Computed values

compound; functional; remark; ΔE_el for the reaction [eV]; Gibbs free energy of reaction at 200 °C and 1 bar partial pressure of each gas [eV]; Gibbs free energy of reaction at 300 °C and 1 bar partial pressure of each gas [eV]; Gibbs free energy of reaction at 400 °C and 1 bar partial pressure of each gas [eV]
the reaction Rh(CH2CHCHCH2)Cp(g) + 1/4 CH3OH(g) → Rh(s) + CpH(g) + CH2CHCHCH2(g) + 1/4 CO(g); r2SCAN+rVV10//rev-vdW-DF2; this method missed its lab check, putting depositions too far uphill; 0.44; -0.49; -0.67; -0.85
reaction IrCp(CO)2(g) + 1/2 CH3CH2OH(g) → Ir(s) + CpH(g) + 1/2 CH3CHO(g) + 2 CO(g); rev-vdW-DF2; this method missed its lab check, putting depositions too far uphill; 1.61; 0.03; -0.26; -0.55